Simulation summary

crystal  system  method  energy relative to the unstrained structure [meV/atom]  average in-plane normal stress (+ tensile, − compressive) [GPa]
sinoite (Si2N2O)  biaxially strained by +2.4% in the (010) plane  PBE+D4  13.47  7.595